Simulation summary

A Zn atom (bonded to 3 O and 1 H; to 4 O without the defect; 1.79 Å from the defect) at an O vacancy holding one H (charge +1; as H on metal; the missing O was bonded to 1 Ga and 2 Zn; nearest metals Ga at 1.9 Å, Zn at 2.0 Å, Zn at 2.6 Å, Zn at 2.8 Å and Zn at 2.9 Å) in amorphous Ga-Zn oxide (Ga:Zn = 1:5) was studied in LAK on r²SCAN geometries (remark: such values missed their lab check; a learned potential made the glass; includes a lasting rearrangement of the glass), where its zinc-67 quadrupolar coupling C_Q equals 22.4 MHz.